r²SCAN+rVV10 gives BaCuAs in P63/mmc, No. 194 a mean Bader charge (Ba) of 1.29 e, a mean Bader charge (Cu) of -0.08 e and a mean Bader charge (As) of -1.22 e.
r²SCAN gives HfHCl3 in Ima2 a r2SCAN gap without the coupling of 4.10 eV.
r²SCAN predicts that MgRuIn4 in I4/mcm has an interband ε2 (3 eV) of 22 and an interband ε2 (5 eV) of 6.6.
r²SCAN+rVV10 gives CsAuP2S7 in C2/c, No. 15 a mean Bader charge (Cs) of 0.85 e, a mean Bader charge (Au) of 0.45 e, a mean Bader charge (P) of 1.69 e and a mean Bader charge (S) of -0.67 e.
r²SCAN predicts that La2NiIr4P3 in P-4m2, No. 115 has a mean Bader charge (La) of 1.60 e, a mean Bader charge (Ni) of 0.11 e, a mean Bader charge (Ir) of -0.63 e and a mean Bader charge (P) of -0.26 e.
r²SCAN predicts that MnRhPd6 in C2/m (remark: metallic, and in good metals electrons carry most of the heat) has a bulk over shear modulus of 2.71, a longitudinal sound speed of 4.87 km/s, a transverse sound speed of 2.42 km/s, a mean sound speed of 2.72 km/s, a Debye temperature of 330 K and a minimum lattice thermal conductivity of 0.90 W/(m K).
r²SCAN predicts that the 119Sn Mössbauer parameters of Rh7Sn3B2 in Cmmm, No. 65 has a mean isomer shift against CaSnO3 or SnO2 of 1.46 mm/s.
r²SCAN gives MgTiRh2 in Fm-3m, No. 225 a states at the Fermi level of 0.14 per eV per atom.
r²SCAN+rVV10 predicts that Ga2Te2ICl in Cm, No. 8 has a mean Bader basin volume (Ga) of 16.2 Å³, a mean Bader basin volume (Te) of 44.2 Å³, a mean Bader basin volume (I) of 47.0 Å³ and a mean Bader basin volume (Cl) of 36.1 Å³.
r²SCAN+rVV10 gives Cs2SbCl4F2 in P-1, No. 2 an energy of formation of -2.03 eV per atom.
r²SCAN+rVV10 predicts that Rb3LiPu2Se6 in C2/m has a volume of 30.3 Å³ per atom.
r²SCAN+rVV10 predicts that RbPuSeS in R3m, No. 160 has a magnetisation of 0.48 T.
r²SCAN predicts that PrMg3 in Fm-3m has a plasma frequency of 4.32 eV, a rms Fermi velocity of 6.34 ×10⁵ m/s and a resistivity times mean free path of 16.9 ×10⁻¹⁶ Ω m².
r²SCAN+U gives LiUSiO5 in C2/c, No. 15 an electron density of states mass of 11 m_e, an effective density of conduction states at 300 K of 9.4e+20 per cm³, a distance to the next conduction band of its spin of 0.05 eV, a hole density of states mass of 43 m_e, an effective density of valence states at 300 K of 7e+21 per cm³ and a distance to the next valence band of its spin of 1.12 eV.
HSE06 predicts that CaYO(BO3) in Pnma, No. 62 has a calculated band gap of 6.06 eV.
HSE06 gives LiHfIrSi in F-43m, No. 216 a calculated least direct gap of 3.04 eV, a calculated band gap with spin-orbit coupling of 2.43 eV and a calculated least direct gap with spin-orbit coupling of 2.84 eV.